First-principles data

With PBE, we obtain for tin dioxide (P3_221) a lattice constant a of 5.466 Å, a lattice constant c of 6.368 Å, a density of 4.556 g/cm³, a mean distance to the nearest neighbour of 1.963 Å and a shortest distance between two atoms of 1.963 Å. Experiment gives SnO2 (P42/mnm) a density of 7 g/cm³ (288 to 298 K).
Calculations on a neutral O interstitial in beta-Ge3N4 (P63/m) (28-atom cell) with HSE06 yield a computed widest gap near the Fermi level of 3.355 eV and a computed gap between filled and empty levels of 3.355 eV.
With PBE+D3(BJ), we obtain for the (11-20) facet of BeS3SeZn3 (P3m1) (film thickness 9.4 Å) an ionization energy of 5.8 eV.
With r²SCAN, we obtain for the (110) facet of ordered Zr0.5Ti0.5N (P4/mmm) (film thickness 6.7 Å) a computed band gap of 0.0 eV.
Calculations on the (110) surface of L10 MnGa (P4/mmm) (3.8 Å film) with LDA yield a work function of 4.5 eV.
Calculations on ordered Ba0.5Sr0.5Hf0.25Zr0.75O3 (P-1) with r²SCAN yield a mean electron effective mass of 0.59 m_e.
With PET-OMat-S (machine-learned potential), we obtain for the (010) facet of orthorhombic platinum silicide (film thickness 5.4 Å) a surface energy of 1.4 J/m2.
With SCAN, we obtain for the (11-20) surface of ScGaN2 (P3m1) (6.8 Å film) an electron affinity of 2.4 eV.
Calculations on B2 cesium chloride with HSE06@PBE yield a computed widest gap near the Fermi level of 6.652 eV and a computed gap between filled and empty levels of 6.652 eV. Experimentally, it has a band gap of 8.3 eV (CsCl type, mostly low-temperature values).
Calculations on neutral W_{Zn} in zinc tungstate (P2/c) (24-atom simulation cell) with PBEsol+U (remark: doubtful: the moment doesn't fit the electron count, so bands are partly filled on this k-mesh) yield a net spin moment of the cell of 1.637 μB and a largest spin moment on one atom of 0.802 μB.
With PBEsol, we obtain for the (110) facet of zinc blende gallium arsenide (F-43m) (film thickness 18.1 Å) a surface energy of 0.7 J/m2. When it is measured, the surface energy is 0.73 J/m² (single crystal, (110) face, indentation bend fracture).
Calculations on a 2D sheet of BiSbTe3 (R3m) (1 monolayer) with PBE0@PBE (remark: doubtful) yield an electron affinity of 3.8 eV.
With PBEsol, we obtain for GePdTi (P31m) a density of states within about 0.4 eV of the Fermi level of 0.625 states/eV per atom.
Calculations on the (11-20) surface of α-GeTe (R3m) (22.9 Å film) with optB86b-vdW yield a computed smallest direct gap of 0.438 eV.
Calculations on neutral B_{i} in hcp iridium (36-atom supercell, referenced to the pure elements) with RPBE (remark: doubtful: it includes the strain energy of another functional's geometry) yield a formation energy of 2.0 eV.
Calculations on C5PbSi4 (R3m) with PET-OMat-S (machine-learned potential) yield an elastic constant C44 of 108.8 GPa.
Calculations on Br3Cd3ClF2 (Fmm2) with LAK (remark: doubtful: it includes the strain energy of another functional's geometry) yield an energy of mixing from Cd3F2Br4 and Cd3F2Cl4 in the I4/mmm structure of 0.886 meV/atom.
Calculations on Ga_{Mg} in ilmenite magnesium metastannate (1 in every 8 substituted) with PBEsol yield a substitution energy of 3.2 eV.
With r²SCAN, we obtain for the (001) surface of NiAsSe (P213) (8.8 Å film) a computed band gap of 0.0 eV.
With PBEsol, we obtain for the (010) facet of copper diselenide (Pnnm) (film thickness 15.3 Å) a work function of 5.0 eV.
With PBE0@PBE, we obtain for zirconium disulfide (P-3m1) (with -4.5% equibiaxial strain applied parallel to (0001)) a computed widest gap near the Fermi level of 1.686 eV and a computed gap between filled and empty levels of 1.686 eV. When unstrained ZrS2 (P-3m1) is measured, the band gap is 1.82 eV.
With PBE, we obtain for ClMg2P (P-6m2) (remark: doubtful: it includes the strain energy of another functional's geometry) a formation energy of -1.0 eV/atom.
With PBEsol, we obtain for Al_{Si} (site 2 of 2) in C2HfSi (P3m1) (1 in every 8 substituted) (remark: doubtful: it includes the strain energy of another functional's geometry) a substitution energy of 1.1 eV.
With LDA, we obtain for the (110) facet of AlCoCuW (P4mm) (film thickness 5.9 Å) a density of states within about 0.2 eV of the Fermi level of 1.070 states/eV per atom, a spin polarisation near the Fermi level of -10.45 % and a largest spin moment on one atom of 0.492 μB.